Pb on Ge (110) by r2SCAN with HSE06 band edges → n-type barrier height 0.69 eV, p-type barrier height -0.04 eV; vs observed: Pb on Ge: Schottky barrier for electrons 0.38 eV (300 K)
TaRu on AlGaN2 (0001) by r2SCAN with HSE06 band edges (remark: this method failed its lab check) → n-type barrier height 1.49 eV, p-type barrier height 2.69 eV
VIr3 on InGaAs2(001) by r2SCAN with HSE06 band edges (remark: this method failed its lab check) → n-type barrier height -0.21 eV, p-type barrier height 0.73 eV
P63/mmc NbSe2(0001) on R-3m RbSmS2(10-14) by r2SCAN+rVV10 with HSE06 band edges (remark: this method failed a lab check: a barrier's change between two metals on one substrate; 4f levels left out) → n-type barrier height 2.64 eV, p-type barrier height 0.45 eV
Pnnm CuSe2(101) on I-42d MgGeAs2(001) by r2SCAN+rVV10 with HSE06 band edges (remark: this method failed a lab check: a barrier's change between two metals on one substrate) → n-type barrier height 1.12 eV, p-type barrier height 0.39 eV
1L WSe2 in contact with VN (100) by r2SCAN+rVV10 with HSE06 band edges (remark: this method failed a lab check: a barrier's change between two contacts, against spectra) → n-type barrier height 0.437 eV, p-type barrier height 1.313 eV
P63/mmc Ti3SiC2(0001) on Fd-3m Ge(111) by r2SCAN+rVV10 with HSE06 band edges (remark: this method failed a lab check: a barrier's change between two metals on one substrate) → n-type barrier height 0.70 eV, p-type barrier height -0.03 eV
hexagonal Ti3Al (0001) on cubic SrTe (100) by r2SCAN+rVV10 with HSE06 band edges (remark: this method failed a lab check: a barrier's change between two metals on one substrate) → n-type barrier height 0.31 eV, p-type barrier height 1.89 eV
VGe2 on ZnSe (001) by r2SCAN with HSE06 band edges (remark: this method failed its lab check) → n-type barrier height 1.22 eV, p-type barrier height 1.07 eV
AuIn2 on 3C-SiC (110) by r2SCAN with HSE06 band edges (remark: this method failed its lab check) → n-type barrier height 0.69 eV, p-type barrier height 1.53 eV
CaAg on GaSb (001) by r2SCAN with HSE06 band edges (remark: this method failed its lab check) → n-type barrier height 0.20 eV, p-type barrier height 0.33 eV
Pm-3m NdHg(100) on Fd-3m ZnGa2O4(100) by r2SCAN+rVV10 with HSE06 band edges (remark: this method failed a lab check: a barrier's change between two metals on one substrate; 4f levels left out) → n-type barrier height 0.23 eV, p-type barrier height 4.18 eV
I4/mcm Nb5Ge3(110) on Pnma SrH2(100) by r2SCAN+rVV10 with HSE06 band edges (remark: this method failed a lab check: a barrier's change between two metals on one substrate) → n-type barrier height 0.97 eV, p-type barrier height 3.24 eV
Pt (111) on TiO2 (001) (anatase structure) by r2SCAN+rVV10 with HSE06 band edges → n-type barrier height 0.85 eV; vs observed: Pt on TiO2: Schottky barrier for electrons 0.7 eV (film, nanostructure, Pt/TiO2 nanodiode in reaction gas, current-voltage)
ZrCu5 on InGaAs2 (110) by r2SCAN with HSE06 band edges (remark: this method failed its lab check) → n-type barrier height -0.22 eV, p-type barrier height 0.73 eV
In on AlGaN2 (10-10) by r2SCAN with HSE06 band edges (remark: this method failed its lab check) → n-type barrier height 1.76 eV, p-type barrier height 2.42 eV
Ir(111) on Si2N2O(010) (sinoite structure) by r2SCAN+rVV10 with HSE06 band edges → n-type barrier height 4.53 eV
VNi2Ga on diamond (001) by r2SCAN with HSE06 band edges (remark: this method failed its lab check) → n-type barrier height 3.87 eV, p-type barrier height 1.43 eV
PdSn on BAs (110) by r2SCAN with HSE06 band edges (remark: this method failed its lab check) → n-type barrier height 1.41 eV, p-type barrier height 0.35 eV
Zr2Si on Si (001), with Ca segregation by r2SCAN with HSE06 band edges (remark: this method failed its lab check) → n-type barrier height 0.35 eV, p-type barrier height 0.77 eV
C54-TiSi2(111)/Si(001) interface with Te substituted for Si, at a coverage of 1.12 × 10¹⁴ atoms cm⁻² by HSE06 (remark: an idealized interface; the same calculation in r2SCAN failed its lab check) → Schottky barrier height for electrons, φBn 0.37 eV, p-type Schottky barrier height 0.78 eV
orthorhombic RuB2 (110) on orthorhombic Sb2S3 (100) by r2SCAN+rVV10 with HSE06 band edges (remark: this method failed a lab check: a barrier's change between two metals on one substrate) → n-type barrier height 0.61 eV, p-type barrier height 1.17 eV
Dy on InAlP2 (001) by r2SCAN with HSE06 band edges (remark: this method failed a lab check: a barrier's change between two contacts on one III–V crystal; this method failed a lab check: a barrier's change between two nitrides or other such compounds on Si or Ge; 4f levels left out) → n-type barrier height 0.56 eV, p-type barrier height 1.67 eV
ScPd3 on ZnTe (110) by r2SCAN with HSE06 band edges (remark: this method failed its lab check) → n-type barrier height 0.95 eV, p-type barrier height 1.01 eV